When a two-dimensional structure of In2SSe is calculated with r2SCAN+D3(BJ) (remark: doubtful), the electron affinity is 4.20 eV.

We ran PBE+D3(BJ) on a two-dimensional structure of InS and found that its electron affinity is 4.52 eV.

We ran DFT-HSE06 on a sheet of WSeTe (two layers, turned 180°, Se over a hollow) (remark: doubtful) and found that its electron affinity is 3.05 eV.

When a two-dimensional structure of GaInS2 is calculated with DFT-HSE06 (remark: doubtful), the electron affinity is 4.10 eV.

When a two-dimensional structure of BiSSbTe2 is calculated with PBE+D3 (remark: doubtful), the electron affinity is 4.28 eV.

We ran rev-vdW-DF2 on a two-dimensional structure of MoTe2 (parallel-stacked bilayer, Te on top of Mo) (remark: doubtful) and found that its electron affinity is 4.08 eV.

We ran PBE+D3(BJ) on a two-dimensional structure of GaSe (double layer, 180° relative rotation, Se facing a hollow of the other layer) and found that its electron affinity is 3.98 eV.

When a two-dimensional structure of BiSbSe3 (bilayer, one layer rotated by 180°, Se directly above Sb) is calculated with PBEsol+D3 (remark: doubtful), the electron affinity is 5.10 eV.

We ran PBE+D3(BJ) on a two-dimensional structure of PtSe2 (bilayer, parallel stacking, Se over Se) and found that its electron affinity is 4.48 eV.

We ran RPBE on a two-dimensional structure of S2W (2L, θ = 180°, S atop S) and found that its electron affinity is 3.68 eV.

We ran DFT-HSE06 on a sheet of Y2Te2Se (two layers, turned 180°, Te over Y) (remark: doubtful) and found that its electron affinity is 4.94 eV.

When a sheet of InSe (two layers, turned 180°, Se over Se) is calculated with PBE+D3(BJ), the electron affinity is 4.53 eV.

We ran rev-vdW-DF2 on a two-dimensional structure of Bi2PbTe4 and found that its electron affinity is 4.54 eV.

When a sheet of BiSbSeTe2 (two layers, parallel, Te over Se) is calculated with DFT-HSE06 (remark: doubtful), the electron affinity is 4.31 eV.

When a sheet of WSTe (two layers, turned 180°, S over W) is calculated with DFT-PBE (remark: doubtful), the electron affinity is 2.99 eV.

When a sheet of ZrS2 (two layers, turned 180°, S over a deeper S) is calculated with DFT-PBE (remark: doubtful), the electron affinity is 5.41 eV.

We ran r2SCAN+rVV10 on a two-dimensional structure of S2Sn (two stacked monolayers, same orientation, sulfur above deeper-lying sulfur) and found that its electron affinity is 5.24 eV.

We ran DFT-HSE06 on a sheet of ZrSSe (two layers, turned 180°, Se over Zr) (remark: doubtful) and found that its electron affinity is 4.95 eV.

We ran DFT (LDA) on a two-dimensional structure of MoS2 (double layer, 180° relative rotation, S facing a hollow of the other layer) and found that its electron affinity is 4.39 eV.

When a two-dimensional structure of InTe is calculated with PBE+D3, the electron affinity is 3.83 eV.

We ran HSE06@PBE on a two-dimensional structure of SSeW (bilayer, one layer rotated by 180°, Se directly above S) (remark: doubtful) and found that its electron affinity is 4.35 eV.

When a two-dimensional structure of GaInTe2 (2L, θ = 180°, Te atop Te) is calculated with PBE+D3(BJ) (remark: doubtful), the electron affinity is 3.95 eV.

When a two-dimensional structure of MoSe2 (bilayer, one layer rotated by 180°, Se directly above Mo) is calculated with PBE+D3(BJ), the electron affinity is 3.95 eV.

When a two-dimensional structure of Bi2Te3 (parallel-stacked bilayer, Te on top of Bi) is calculated with DFT-HSE06, the electron affinity is 4.23 eV.